DFT results

We ran ωB97M-V//r²SCAN+rVV10 on (3-aminopropyl)triethoxysilane adsorbed on amorphous SiO2 with 4.1 OH per nm² (coverage 0.69 per nm², intact) (remark: the same calculation in r2SCAN+rVV10 missed its lab check; one small patch, and a learned potential made the glass; the surface is metastable, as it has a lower form) and found that its electronic adsorption energy ΔE$_{ads}$, exothermic negative is -1.80 eV.

When N$_{2}$ on Si(111) terminated by one H atom per surface Si atom (not dissociated, surface concentration 0.87E14 cm-2) is calculated with HSE06-D3//r²SCAN+rVV10 (remark: not checked against measurements), the electronic adsorption energy ΔE$_{ads}$, exothermic negative is -0.09 eV.

When hydroxylated rutile SnO$_{2}$(110) with 4.7 terminal OH and 4.7 bridging OH per nm², with SiH$_{4}$ adsorbed (not dissociated, surface concentration 0.78E14 cm-2) is calculated with rev-vdW-DF2//r²SCAN+rVV10 (remark: not checked against measurements; depends on the slab's thickness), the electronic adsorption energy ΔE$_{ads}$, exothermic negative is -0.21 eV.

We ran RPBE-D3//r²SCAN+rVV10 on NiCp2 adsorbed on fluorinated α-Al2O3(0001), with 15.3 bridging F per nm² (not dissociated, surface concentration 0.73E14 cm-2) (remark: not checked against measurements) and found that its electronic adsorption energy ΔE$_{ads}$, exothermic negative is -0.42 eV.

We ran optB88-vdW//rev-vdW-DF2 on the cyclo-CH$_{2}$CH$_{2}$CH$_{2}$CHCH adsorption structure on Ir(211) (remark: the same calculation in rev-vdW-DF2 missed its lab check) and found that its adsorbate binding energy (negative = attractive) is -2.13 eV and its E$_{f}$ (vs. CH$_{4}$(g), H$_{2}$(g)) is 2.67 eV.

We ran RPBE//rev-vdW-DF2 on SiBr$_{2}$I$_{2}$ on the Si-terminated C49-TiSi$_{2}$(021) surface (a < c < b) (remark: the same calculation in rev-vdW-DF2 missed its lab check; some starts fell apart, so it may be short-lived) and found that its adsorbate binding energy (negative = attractive) is 0.28 eV and its formation energy relative to HBr(g), SiH$_{4}$(g), HI(g) and H$_{2}$(g) is -2.19 eV.

We ran r²SCAN+rVV10 on dicobalt hexacarbonyl tert-butylacetylene adsorbed on bare NiSi(010), in the setting Pnma, whose b is the shortest axis (not dissociated, surface concentration 0.44E14 cm-2) (remark: not checked against measurements; partly dissociated, with a bond stretched by over 18%; the thin slab distorts; the surface is metastable, as it has a lower form; a bond of the surface opens) and found that its electronic adsorption energy ΔE$_{ads}$, exothermic negative is -3.10 eV.

When 1,3-dimethylimidazol-2-ylidene adsorbed on TiN(111), with a full layer of O in the places of the next N, and H on one O in three (not dissociated, surface concentration 1.08E14 cm-2) is calculated with vdW-DF2 (remark: not checked against measurements; the search probably missed a loosely bound state; an idealized termination; at best metastable, as a reacted form is lower in r2SCAN+rVV10; a bond of the surface opens), the electronic adsorption energy ΔE$_{ads}$, exothermic negative is 1.40 eV.

We ran r²SCAN+rVV10 on BH$_{3}$ adsorbed on hydroxylated m-HfO$_{2}$($\bar{1}$11), 2.3 terminal + 2.3 bridging OH nm⁻² (not dissociated, surface concentration 0.76E14 cm-2) (remark: not checked against measurements; counts from the monomer, though the vapour can be largely dimers) and found that its electronic adsorption energy ΔE$_{ads}$, exothermic negative is -2.06 eV.

When H$_{2}$S on chlorinated rutile TiO$_{2}$(110) (2.6 terminal Cl and 2.6 bridging Cl per nm²) (not dissociated, surface concentration 0.87E14 cm-2) is calculated with r²SCAN+rVV10 in VASP (remark: not checked against measurements; depends on the slab's thickness), the electronic adsorption energy ΔE$_{ads}$, exothermic negative is -0.93 eV.

We ran HSE06-D3//r²SCAN+rVV10 on TiF4 adsorbed on Si0.5Ge0.5(100)-(2×1), with one H on each dimer atom (coverage 0.82 per nm², intact) (remark: not checked against measurements; one random arrangement of the alloy) and found that its electronic adsorption energy ΔE$_{ads}$, exothermic negative is -0.43 eV.

We ran optB88-vdW//rev-vdW-DF2 on HCN adsorbate on Si-terminated RhSi(011) with the MnP structure (lattice axes b < a < c) (remark: the same calculation in rev-vdW-DF2 missed its lab check) and found that its adsorbate binding energy (negative = attractive) is -1.00 eV and its energy of formation from CH$_{4}$(g), NH$_{3}$(g) and H$_{2}$(g) is 2.09 eV.